Computed values

When AuSe<sub>4</sub>S<sub>2</sub>Br<sub>2</sub> in P-1, triclinic is calculated with r²SCAN+rVV10, the hole mass (at 19° from [1−10]) is 1.2 m_e, the hole mass (at 15° from the normal to the ab plane) is 3.5 m_e and the hole mass (at 18° from [110]) is 17 m_e.